DFT (r2SCAN) run on Ni3Si (trinickel silicide) (Pm-3m), vacancy-assisted iridium migration, on Ni's site, paired with a vacancy of Ni, rich limits set by the pure elements or spontaneous vacancies, ignoring other compounds (remark: this method missed its lab check; diffusion in real samples may be far faster) finished: activation energy of diffusion with equilibrium vacancies, Ni-rich = 2.84 eV, activation energy of diffusion with equilibrium vacancies, Si-rich = 2.26 eV
rev-vdW-DF2 run on CH3 adsorbed on Al/Ni-terminated NiAl(110) precovered with 2.4 dmap per nm², 1.64 nm² cell, dmap: 1-dimethylamino-2-propoxide (remark: this method missed its lab check on clean surfaces; the layer rearranges into a lower form than its reference) finished: adsorption energy, with more negative values meaning stronger binding = -1.55 eV
r2SCAN ΔSCF run on TaN(001)/a-Al2O3/TaN(001) stack with 4.8 extra O atoms per nm², N atom (bonded to 6 Ta at 2.19 to 2.29 Å; 3.1 Å from the defect's centre; 2.3 Å into the electrode from the electrode's outer plane) at an N vacancy (in the electrode's outer plane) in a stack (remark: atoms' shifts narrowly missed their lab check; one small model of the interface; the stack has a lower, rebuilt form) finished: N 1s XPS peak position in binding energy (E_F = 0, calibrated to one measured peak) = 397.86 eV, N 1s core-level shift relative to the mean binding energy inside the defect-free electrode = -0.29 eV
RPBE//rev-vdW-DF2 run on the reaction HfHCp(NH)Cl* → HfHCpCl* + NH* on Hf/N-terminated HfN(100) (remark: this method puts whole depositions too far uphill) finished: reaction energy with each species adsorbed separately = 1.33 eV
DD-r2SCAN + one-dimensional multiphonon theory with HSE06 coupling run on wurtzite gallium nitride (P63mc), magnesium–lithium complex (MgGa–LiGa), net spin 2 μB at charge +1 and 1 μB at charge 0 (remark: the same atoms are lower as another defect; from an extrapolated curve; other routes probably dominate; such values missed their lab check badly, and real capture can be far faster) finished: direct MPE hole capture cross section at 300 K (initial charge 0) = 1.4e-16 cm²
PBEsol on rescaled r2SCAN geometries run on CuAl2 (copper dialuminide) (I4/mcm), Ti_Al-N_i pair, θ phase structure, 96-site supercell, 1.92 Å apart, sharing 1 host neighbour, N beside 3 Al (remark: not checked against measurements; may not be converged with the k-mesh) finished: binding energy (positive for attraction) = 0.099 eV
PBE0-D3(BJ)//ωB97X-D3(BJ) run on gas-phase ion-pair formation e⁻ + As(NEtMe)2(OH) → As(NEtMe)2⁺ + OH⁻ + e⁻ (remark: not checked against measurements) finished: thermodynamic threshold energy at 0 K = 7.66 eV
DFT (r2SCAN) run on amorphous In-Ga-Zn oxide (In:Ga:Zn = 5:1:6), O atom (bonded to 4 In at 2.08 to 2.32 Å), defect-free, quenched sample 6 (remark: such values missed their lab check; a learned potential made the glass) finished: ¹⁷O quadrupole coupling C_Q (eQV_zz/h) = 1.89 MHz, electric field gradient asymmetry parameter = 0.36
harmonic transition-state theory on RPBE//rev-vdW-DF2 run on conversion of adsorbed CH3OH to adsorbed CH2OH plus adsorbed hydrogen on Ir(111) covered beforehand by 1.9 hfac per nm², 1.61 nm² cell, hfac: hexafluoroacetylacetonate (remark: the reactant is unbound in this method, so this means little) finished: log10 k_fwd (s⁻¹) at 200 °C = 3.4, log10 k_fwd (s⁻¹) at 300 °C = 4.9, log10 k_fwd (s⁻¹) at 400 °C = 6.1
PBE0-D3(BJ)//ωB97X-D3(BJ) run on Co(tmeda)Cl2 + O → Co(CH3N(CH2)CH2CH2N(CH3)CH3)Cl2 + OH (gas-phase abstraction), tmeda: tetramethylethylenediamine (remark: the same calculation in ωB97M-V missed its lab check on activation energies; spin-contaminated; a far lower saddle may exist) finished: enthalpy of the doublet transition state relative to the separated reactants at 298 K = -60.3 kJ mol⁻¹
hybrid DFT (HSE06) run on defect complex of an oxygen vacancy and an added fluorine atom near the a-ZrO2/a-Al2O3 heterointerface, 5.2 Å into the amorphous Al2O3 from interface 1 (remark: one site in one model; a metastable level; the glass itself may hold the carrier; a nearby site is lower; a lower state of another sort isn't counted; this method missed its lab check) finished: thermodynamic charge-state transition energy (+2/+1) measured from the valence band top of amorphous ZrO2 = 0.73 eV
DFT (r2SCAN) run on Al_Hf substitutional defect in the TiN(001)/m-HfO2(010)/TiN(001) heterostructure with 3.7 O/nm² in excess, 8.4 Å from the electrode's outer plane at interface 1, in the monoclinic HfO2, at a site bonded to 7 O, 9.4×10¹³ per cm² (remark: one site in one model) finished: charge state adopted at the electrode's Fermi energy = -1 e, ΔN_Bader of the electrode due to the defect (positive for electrons gained) = -0.46, Bader charge of the Al atom = 2.60 e, nearest-neighbour distance of the Al atom (Al–O) = 1.860 Å
DFT (r2SCAN) run on theta-alumina (C2/m), missing aluminum atom (VAl), on the Al site with 4 O neighbours at a mean 1.77 Å, net spin 2 μB at charge -1 and 1 μB at charge -2, in a metastable form at charge -1 (remark: from an extrapolated curve; such values missed their lab check) finished: relaxation energy in charge state -1, from the equilibrium geometry of charge state -2 = 0.71 eV, Huang-Rhys parameter for charge state -1, from the relaxed geometry of charge state -2 = 11
harmonic transition-state theory on RPBE//rev-vdW-DF2 run on the reaction Si3H8* → SiH3SiHSiH3* + H* on Ni/Si-terminated NiSi(111) precovered with 1.9 dmap per nm², 1.54 nm² cell, dmap: 1-dimethylamino-2-propoxide (remark: an adsorbed state may be short-lived; it may split as it lands; the layer has a lower arrangement that the search missed; the reactant is unbound in this method, so this means little) finished: log10 k_fwd (s⁻¹) at 200 °C = 5.0, log10 k_fwd (s⁻¹) at 300 °C = 6.1, log10 k_fwd (s⁻¹) at 400 °C = 6.9
DFT-PBEsol run on antipolar orthorhombic (Pbca) Hf0.5Zr0.5O2 with Sr on 6.25% of the cation sites and Ta on 12.5% of the cation sites, stress-free, one quasi-random Hf13Zr13Ta4Sr2O64 cell (remark: not checked against measurements) finished: total energy relative to the ferroelectric orthorhombic phase (Pca21) = -12.7 meV per formula unit
vdW-DF2 run on O3 adsorbed on bare IrO2(110), coverage 0.83 per nm², intact (remark: the same calculation in r2SCAN+rVV10 missed its lab check; the thin slab distorts) finished: E_ad (negative values indicate attraction to the surface) = -3.18 eV